Computed values

YScSi (I4/mmm) / r²SCAN / magnetization M: 0.28 μB/atom
Sc5Al4 (P63/mcm) / GGA-PBEsol / bulk resistivity at room temperature: 139.1 uOhm cm
MgHf3N4 (Pm-3m) / fully quasi-harmonic phonons in HSE06 (with r2SCAN's k-mesh correction) / mean linear thermal expansivity at T = 300 K from fully quasi-harmonic HSE06 phonons: 6.6 ×10⁻⁶ K⁻¹
Ba3Ga3NbSi2O14 (P321) / Boltzmann equation in r2SCAN / ratio of coherence conductivity κc to total lattice thermal conductivity κL at 300 K (BTE with the r2SCAN functional): 13.83 % / max/min LTC anisotropy at 300 K (DFT-r2SCAN + BTE): 1.50 / r2SCAN BTE phonon thermal conductivity κph in the direction of poorest heat conduction at 300 K: 2.37 W/m-K / mean fractional phonon linewidth ⟨Γ/ω⟩ at T = 300 K from r²SCAN: 2.5 % / BTE-calculated mean phonon thermal conductivity κph at 300 K using the r²SCAN functional: 2.76 W/m-K
ThTiO4 (I41/amd) / HSE06, with a core hole and no reference / average O 1s core-electron binding energy (CEBE) computed with a core hole in HSE06: 526.25 eV
Sb2SiO5 (C2/c), bands: hse06, direction: fastest, kelvin: 600, field: 100, length: 50, height: 0.7 / ensemble Monte Carlo (on r2SCAN's valleys corrected by HSE06, with an input set by hand) (remark: with an input chosen by hand) / maximum of the electron velocity–field curve at 600 K: 1.107 10⁷ cm/s / electric field to reach 90% of the maximum electron drift velocity at 600 K: 780 kV/cm / threshold field Eth for peak electron velocity at 600 K: 1100 kV/cm / percentage fall in electron velocity from its maximum on doubling the field at 600 K: 23 % / electron drift velocity at 100 kV/cm and 600 K: 0.17 10⁷ cm/s / average carrier energy for electrons at 600 K under a 100 kV/cm applied field: 0.087 eV
MgBeSe2 (I-42d) / strained cells' stresses (r2SCAN+rVV10) / longitudinal elastic constant cl (input to AMSET): 104 GPa
PrCrSe3 (Pnma) / Meep, on r2SCAN with the gap of HSE06 / WGP extinction ratio at 365 nm: 23.6 dB / wire-grid transmittance T at λ = 365 nm: 68 %
Sc4IrIn3 (P4/mmm) / r²SCAN / formation enthalpy: -0.70 eV/atom
AlSiP (R3m) / HSE / computed electronic band gap: 1.75 eV
ordered CdSe0.75S0.25 (Pmn21) / AMSET without the carriers' screening of phonons (r2SCAN's bands fitted to HSE06's, with spin-orbit coupling) / ratio of POP to total scattering rate for electrons in the pristine crystal at T = 300 K: 94 % / AMSET peak σS² along the most favourable axis divided by σS² along the least favourable axis at equal n-type doping and 300 K: 1.1 / peak n-type thermoelectric power factor S²σ at 300 K along the most favorable axis, from AMSET: 2.6 μW/(cm K²) / σ (AMSET, ne = 10¹⁹ cm⁻³, T = 300 K): 296 S/cm / AMSET carrier mobility at an n-type doping level of 10¹⁹ cm⁻³ and T = 300 K: 185 cm2/V·s
Mn3Fe2 (R-3m) / r²SCAN / computed electronic band gap: 0.00 eV
zinc-blende GaP (F-43m) / Boltzmann equation in r2SCAN / ratio of coherence conductivity κc to total lattice thermal conductivity κL at 300 K (BTE with the r2SCAN functional): 0.40 % / max/min LTC anisotropy at 300 K (DFT-r2SCAN + BTE): 1.00 / r2SCAN BTE phonon thermal conductivity κph in the direction of poorest heat conduction at 300 K: 101.94 W/m-K / mean fractional phonon linewidth at T = 300 K from r²SCAN Boltzmann transport calculations: 0.59 % / BTE-calculated mean phonon thermal conductivity κph at 300 K using the r²SCAN functional: 101.94 W/m-K / average lattice thermal conductivity at 300 K for a grain size of 20 nm (r2SCAN): 8.08 W/m-K; vs expt.: thermal conductivity = 0.77 W/(cm K) (300 K, n-type)
W5Al (Cmmm) / r²SCAN / atomic volume: 15.7 Å^3/atom
FeBrCl2 (C2/c) / r2SCAN+U+rVV10 / bulk elastic modulus: 12 GPa
Zr4N3 (C2/m) / r2SCAN with the coupling to phonons / Sommerfeld constant γ from r2SCAN: 8.88 mJ/(mol K²)
CoRuSe4 (P21/c) / r²SCAN / G: 74 GPa / Young's modulus: 181 GPa
LaMgCu (P-62m) / r²SCAN / ρ: 5.25 g/cc / energy relative to competing phases: 9 meV/atom / E_coh per atom: 3.34 eV/atom / electronic density of states at the Fermi level N(EF): 0.90 per eV per atom
Sr3ZnGa (Cmcm) / r2SCAN+rVV10 / mean imaginary relative permittivity ε″ due to interband transitions in the 800–2500 nm range: 36.2 / average 700–1350 nm optical absorption per particle volume for a small spherical nanoparticle in water: 6.7 μm² per μm³ / average 400–700 nm optical absorption per particle volume for a small spherical nanoparticle in water: 35.9 μm² per μm³
AgZnInSe3 (Cm) / r2SCAN's bands fitted to HSE06's (with spin-orbit coupling) / bandgap of the input band structure (HSE06 with SOC): 0.90 eV
Zr6C5 (C2/m) / linear response in r2SCAN / e-ph coupling parameter λ from the r²SCAN meta-GGA: 0.27
RaAl(BO3)F2 (P-62c) / r²SCAN / κ_lat along the a axis at 300 K from the phonon Boltzmann equation in r2SCAN: 3.51 W/m-K / b-axis lattice thermal conductivity at 300 K from the Boltzmann transport equation with r2SCAN: 3.51 W/m-K / r2SCAN BTE lattice thermal conductivity along c at 300 K: 2.67 W/m-K / thermal-conductivity-weighted median phonon mean free path at 300 K from r2SCAN BTE calculations: 44.5 nm / average LTC at 300 K excluding isotope scattering, from r2SCAN Boltzmann transport calculations: 3.26 W/m-K / 4-phonon to total scattering rate ratio for heat-carrying modes (phonon BTE, r2SCAN, 300 K): 8.1 %
ZrSiTe (P4/nmm), scheme: MBD-FI, parts: layers / HSE06+TS / interlayer binding energy at the HSE06+TS level: 49.1 meV/Å^2
Co5Ni7 (Cmmm) / r²SCAN / atomic volume: 10.6 Å^3/atom
Mn3Si (I4/mmm) / r²SCAN / formation enthalpy: -0.28 eV/atom; vs expt.: Mn3Si (Fm-3m): formation enthalpy = -25.6 kcal/mol (298 K)
Li2Ni3Zn4 (P-3m1) / r²SCAN / magnetization M: 0.00 μB/atom
Ba3Si2As4 (C2/c) / r²SCAN / G: 25 GPa / Young's modulus: 62 GPa
TlPaO3 (Pm-3m) / r²SCAN / G: 61 GPa / Young's modulus: 161 GPa
Rb2Te2 (P-62m) / r²SCAN / magnetization M: 0.00 μB/atom
Ca2Hf3O8 (C2/m) / r²SCAN / κ_lat along the a axis at 300 K from the phonon Boltzmann equation in r2SCAN: 5.64 W/m-K / b-axis lattice thermal conductivity at 300 K from the Boltzmann transport equation with r2SCAN: 7.20 W/m-K / r2SCAN BTE lattice thermal conductivity along c at 300 K: 9.02 W/m-K / thermal-conductivity-weighted median phonon mean free path at 300 K from r2SCAN BTE calculations: 60.3 nm / average LTC at 300 K excluding isotope scattering, from r2SCAN Boltzmann transport calculations: 7.18 W/m-K / 4-phonon to total scattering rate ratio for heat-carrying modes (phonon BTE, r2SCAN, 300 K): 3.8 %
Cr2GaC (P63/mmc), (10-10) facet / r²SCAN / surface formation energy: 1.87 J/m²
TaGe (P213) / anisotropic Eliashberg theory in PBEsol / Tc (aniso. Eliashberg): 0.0 K